Calculated properties

AgNbMoO6 (P21)
functional: r2SCAN with independent particles and HSE06's gap, where absorption reaches 1 per μm
remark: by direct transitions alone, 0.15 eV above the indirect gap
photon energy at which the absorption coefficient reaches 1 μm⁻¹: 3.61 eV

Y2ScZrSb2 (No. 115)
functional: DFT (r2SCAN)
formation enthalpy: -0.97 eV per atom

ordered Hf0.5Ti0.5Si2 (No. 38)
functional: DFT (r2SCAN)
net magnetic moment μ: 0.00 μ_B/atom

LiSbS2 (No. 9)
functional: hybrid DFT (HSE06)
calculated direct band gap: 1.28 eV
density ρ: 3.61 g/cm³
energy relative to competing phases: 38 meV per atom

Sc2ZrO5 (P-1)
functional: DFT (LDA)
density ρ: 4.82 g/cm³

defect chalcopyrite CdAl2Te4 (I-4), wavelength: 2090
functional: at 2090 nm, r2SCAN carried to HSE06's gap by Miller's rule
highest phase-matchable effective SHG coefficient at 2090 nm: 0.00 pm/V
phase-matched figure of merit d_eff²/n³ at 2090 nm: 0.00 pm²/V²
d_powder(2090 nm): 31.54 pm/V
largest second-harmonic d coefficient for all-parallel polarisations at a fundamental wavelength of 2090 nm: 43.09 pm/V

CsAlH4 (No. 141)
functional: DFT (r2SCAN)
net magnetic moment μ: 0.00 μ_B/atom

K2Ti2O5 (C2/m)
functional: DFT (r2SCAN)
volume per atom: 15.6 Å³ per atom

KNa3BaP2 (No. 160)
functional: r2SCAN+rVV10 with independent particles and HSE06's gap, where absorption reaches 1 per μm
remark: by direct transitions alone, 0.10 eV above the indirect gap
photon energy at which the absorption coefficient reaches 1 μm⁻¹: 1.56 eV

CaAl4O7 (No. 15)
functional: DFT (r2SCAN)
electronic contribution to the dielectric constant from r2SCAN: 2.68

K2NaAlH6 (No. 225)
functional: hybrid DFT (HSE06)
calculated direct band gap: 4.01 eV

LiMgCl3 (R3c)
functional: DFT (r2SCAN)
density ρ: 2.30 g/cm³
atomisation energy per atom: 3.54 eV per atom

Ba3In2P4 (No. 15)
functional: r2SCAN+rVV10
volume per atom: 29.9 Å³ per atom

α-LiGaO2
functional: DFT (r2SCAN)
volumetric lattice heat capacity C_V/V at 298 K from r2SCAN harmonic phonons: 3.56 MJ/(m³·K)

Cs3AuTe2 (C2/c)
functional: r2SCAN+rVV10
volume per atom: 46.7 Å³ per atom

half-Heusler LiAuSb
functional: DFT (r2SCAN)
electrical resistivity due to phonon scattering at 300 K in the direction of highest conductivity, calculated with r²SCAN: 12.47 uOhm cm
resistivity ratio of the least conductive to the most conductive direction at the r2SCAN level: 1
phonon contribution to the resistivity at 77 K (Ziman formula, r2SCAN meta-GGA): 2.35 uOhm cm
temperature coefficient of resistivity (TCR) due to electron-phonon scattering at 300 K, calculated with r2SCAN: 0.354 % per K
electron transport lifetime τ_tr at 300 K (Drude model, r2SCAN): 9.7 fs
Drude plasma frequency calculated with r2SCAN: 6.37 eV

EuSnBr4 (No. 166)
functional: r2SCAN+rVV10, calibrated
IS (119Sn): 4.26 mm/s

Ge2Te3Br4 (P-3m1)
functional: rev-vdW-DF2
net magnetic moment μ: 0.00 μ_B/atom

CaZnAl3 (No. 107)
functional: anisotropic Eliashberg theory in PBEsol
anisotropic Eliashberg T_c: 0.0 K

RbAgF6 (No. 148)
functional: DFT (r2SCAN)
volume per atom: 15.7 Å³ per atom

LuB3O6 (Ibam)
functional: r2SCAN+rVV10
remark: without LO-TO splitting
highest optical phonon frequency at Γ: 1427 cm-1

NaCd2SbTe (No. 156)
functional: hybrid DFT (HSE06)
calculated direct band gap: 0.65 eV

2H-LiNbS2
functional: DFT (r2SCAN)
density ρ: 4.29 g/cm³
energy relative to competing phases: -61 meV per atom
atomisation energy per atom: 4.98 eV per atom

ScFeGe (No. 189)
functional: r2SCAN, from the Fermi surface
average plasma frequency: 0.59 eV